RPBE + transition-state theory with a kT/h prefactor run on near-interface Si dangling bond with three O back-bonds at SiO2/Si-strained Si0.5Ge0.5(001), 3.6 Å into the amorphous SiO2 from interface 2, total charge 0, reaction: Si-Cl + H2O → Si-OH + HCl (remark: one path at one site in one model; not checked against measurements) finished: log10 of the zero-point-corrected reverse rate per second (at 125 °C) = -4.2, log10 of the zero-point-corrected reverse rate per second (at 400 °C) = 3.0
HISS + transition-state theory with a kT/h prefactor run on Si DB (back bonds: 2 Ge, 1 Si) near the HfO2/SiO2/Si0.75Ge0.25(001) interface (Si0.75Ge0.25 pseudomorphic to Si), 0.6 Å into the Si0.75Ge0.25 from interface 4, the lower (001) face of Si0.75Ge0.25 against SiO2, total charge -1, reaction: Si-H → bare Si + H in a nearby bond (remark: one path at one site in one model; the bonds that change differ from those named; the same calculation in HSE06 missed its lab check) finished: log10 of the zero-point-corrected reverse rate per second (at 125 °C) = 6.7, log10 of the zero-point-corrected reverse rate per second (at 400 °C) = 9.4
HISS + transition-state theory with a kT/h prefactor run on SiO2 layer on Si(001) (model no. 3), Si dangling bond (backed by three Si, a centre of the Pb family) near the interface, 0.9 Å into the Si from interface 1, total charge 0, reaction: Si-H + H2O → Si-OH + H2 (remark: one path at one site in one model; not checked against measurements) finished: log10 of the zero-point-corrected reverse rate per second (at 125 °C) = -11.4, log10 of the zero-point-corrected reverse rate per second (at 400 °C) = -1.2
HISS + transition-state theory with a kT/h prefactor run on a Si dangling bond (backed by three C) near the interface of SiO2 on 4H-SiC(11-20), 0.8 Å into the 4H-SiC from interface 1, total charge 0, reaction: Si-H + H2O → Si-OH + H2 (remark: one path at one site in one model; more than one step, with one saddle converged; the products have a lower arrangement; not checked against measurements) finished: log10 of the zero-point-corrected reverse rate per second (at 125 °C) = 7.4, log10 of the zero-point-corrected reverse rate per second (at 400 °C) = 9.9
HSE06 + transition-state theory with a kT/h prefactor run on an O vacancy near the interface of amorphous HfO2 on amorphous SiO2, 1.3 Å into the amorphous HfO2 from interface 2, total charge 0, reaction: the O vacancy + H2 → 2 H on its cations (remark: one path at one site in one model; not checked against measurements) finished: log10 of the zero-point-corrected reverse rate per second (at 125 °C) = -16.8, log10 of the zero-point-corrected reverse rate per second (at 400 °C) = -4.4
r²SCAN+rVV10 + transition-state theory with a kT/h prefactor run on a Si dangling bond (backed by two Si and one O) near the interface of HfO2 on Si(001), 0.4 Å into the Si from interface 1, the upper (001) face of Si against HfO2, total charge 0, reaction: Si-H + H′2 → Si-H′ + HH′ (remark: one path at one site in one model; the products have a lower arrangement; the same calculation in HSE06 missed its lab check) finished: log10 of the zero-point-corrected reverse rate per second (at 125 °C) = -10.6, log10 of the zero-point-corrected reverse rate per second (at 400 °C) = -0.7